{"formula": "TaSi7C8", "sg": "P3m1", "xc": "r2SCAN", "N(E) within ~0.4 eV of EF [states/eV per atom]": 0.105}
{"formula": "InGa2Sb3As6", "sg": "P3m1, no. 156", "case": "on the lattice of InGa2Al3As6", "xc": "PBEsol", "N(E) within ~0.4 eV of EF [states/eV per atom]": 0.407}
{"formula": "NiWSe4", "sg": "P2/c, no. 13", "xc": "HSE06", "N(E) within ~0.4 eV of EF [states/eV per atom]": 0.464}
{"formula": "Ti2Ta2Ru2Co3Ni3", "sg": "R3m, no. 160", "xc": "PBEsol", "N(E) within ~0.4 eV of EF [states/eV per atom]": 1.322}
{"formula": "ZrNiSi", "sg": "Pnma, no. 62", "xc": "SOGGA", "remark": "doubtful: the average over energy may be far from the value at the Fermi level itself, and can even change the other way", "N(E) within ~0.4 eV of EF [states/eV per atom]": 0.476}
{"formula": "Sc2Ti2Ni7Pd5", "sg": "I-42m", "case": "+3% biaxial strain in the (001) plane, other dimensions held", "xc": "PBEsol", "N(E) within ~0.4 eV of EF [states/eV per atom]": 0.835, "E(ε) − E(0) [meV atom⁻¹]": 26.62, "average in-plane normal stress (+ tensile, − compressive) [GPa]": 10.37}
{"formula": "Nb7Pt", "sg": "R-3m, no. 166", "xc": "HSEsol", "N(E) within ~0.4 eV of EF [states/eV per atom]": 0.622}
{"formula": "Au6Si2O7", "sg": "C2/m, no. 12", "xc": "PBEsol", "N(E) within ~0.4 eV of EF [states/eV per atom]": 0.145}